A Si_Hf-Lu_Hf pair in m-HfO₂ (charge 0, spin 1/2, about C1 symmetry, nucleus: O with 3 Hf at 2.11 to 2.16 Å and 1 O at 2.12 Å, with the most spin) was studied in PBEsol on HSE06 geometries (remark: a lower, rearranged state exists), where its ¹⁷O Fermi contact term equals -52.5 MHz, its ¹⁷O anisotropic HFCC A_aniso (A∥ = A_iso + 2A_aniso) equals -70.3 MHz, its ¹⁷O NQCC equals -5.75 MHz and its local spin population from Voronoi analysis equals 0.442 electrons.

Within PBEsol on HSE06 geometries, Taᵢ in corundum (Al₂O₃) (charge +1, spin 1, about S6 symmetry, nucleus: O with 4 Al at 1.87 to 2.23 Å and 1 Ta at 2.15 Å, 2.15 Å from the atom with the most spin, mean of 6 alike) is found to have a ¹⁷O Fermi contact term of 1.62 MHz, a ¹⁷O anisotropic HFCC A_aniso (A∥ = A_iso + 2A_aniso) of 2.39 MHz, a ¹⁷O NQCC of -1.37 MHz and a local spin population from Voronoi analysis of 0.088 electrons.